1. ZnTe in P-3m1: TASK theoretical bandgap 1.9 eV [experimental value: ZnTe (F-43m): band gap 2.3 eV (bulk)]
2. In5As3S3 in Pmm2: DFT-r2SCAN median optical transition energy 4.489 eV
3. PtBiSe in Pmn21, +0.75% shear strain between [001] and [100]: DFT-PBEsol density of states within about 0.2 eV of the Fermi energy 0.534 states/eV per atom, strain-induced change in total energy 0.103 meV per atom, shear stress σs 0.179 GPa
4. C10H6Se2 in P-1, +2% biaxial strain in the (001) plane: r2SCAN+D3(BJ) strain-induced change in total energy 0.493 meV per atom, mean biaxial stress (tension positive) 0.339 GPa